With RPBE on r2SCAN geometries, we obtain for Pt diffusing interstitially in NbN (space group P-6m2) (remark: not checked against measurements) a migration barrier within the (001) plane of 2.17 eV, a 3D migration barrier of 2.87 eV, a solution energy at the highest saddle point, relative to bulk Pt of 12.91 eV, an energy of the true interstitial relative to the lowest-energy configuration, in which it occupies a host site of 0.67 eV and a diffusion barrier between interstitial sites, excluding paths that rest on a host atom's site of 2.20 eV.
Calculations on vanadium diffusing interstitially in NbB2 (space group P6/mmm) with r²SCAN (remark: not checked against measurements; the ideal crystal is unstable in this method) yield a migration barrier within the (001) plane of 1.34 eV, a 3D migration barrier of 2.00 eV, a solution energy at the highest saddle point, relative to bulk V of 9.30 eV, an energy of the true interstitial relative to the lowest-energy configuration, in which it occupies a host site of 0.99 eV and a diffusion barrier between interstitial sites, excluding paths that rest on a host atom's site of 0.35 eV.
Calculations on diffusion of the interstitial B along the coincidence interface of NiAl(110) with O-terminated α-quartz SiO2(0001) (lattices matched 15:8 by surface cells, in-plane rotation 30°, SiO2 lattice strained to fit by 2.9% and 0.8%) with r²SCAN (remark: this method missed its lab check; an idealized interface; a path might leave an antisite behind; some host atoms leave their sites in the lowest form) yield an Em along [001] of 1.75 eV, an Em along [1-10] of 1.79 eV, a lowest activation energy for migration along the boundary minus that in the bulk of 1.49 eV and a migration barrier in the easiest direction minus the bulk's, plus the segregation energy of -1.96 eV.
Calculations on vacancy-assisted Be migration in RuAl (space group Pm-3m) (on the Al sublattice, in a pair with one Al vacancy) with optB86b-vdW on r2SCAN geometries (remark: not checked against measurements; an upper bound; activation energies built on it missed their lab check) yield a 3D migration barrier of 2.90 eV and an energy of the highest solute–vacancy exchange transition state above the lowest-energy solute–vacancy pair of 2.40 eV.